DFT results

Formula; System; Method; Remark; E_form per atom (vs. bulk metal) [eV]; Binding energy per atom relative to free atoms (positive = bound) [eV]
2-atom Pd cluster on CH3-covered Si(111) with full coverage of one CH3 on each top-layer Si atom; most stable cluster geometry obtained, surface reaction not included; rev-vdW-DF2; "the same calculation in r2SCAN+rVV10 missed its lab check; an atom lies within the surface; the lowest form lies wholly beneath the top layer; a much lower form may have been missed; rests on an intact structure that is metastable against reacting with the surface; a lower structure may have been missed; the heaped form may be barely stable, or a saddle; the flat form isn't level"; 0.91; 3.11